DFT results

crystal & functional & result \\
\hline
AlF3* → AlF2* + F* on Ru(0001) & RPBE//rev-vdW-DF2 & barrier height from the adsorbed reactant to the transition state 1.01 eV; ETS relative to the gas-phase reactant 0.19 eV \\
reaction MoH(EtCp)2* → Mo(EtCp)2* + H* on Mo(110) & RPBE//rev-vdW-DF2 & barrier height from the adsorbed reactant to the transition state 0.04 eV \\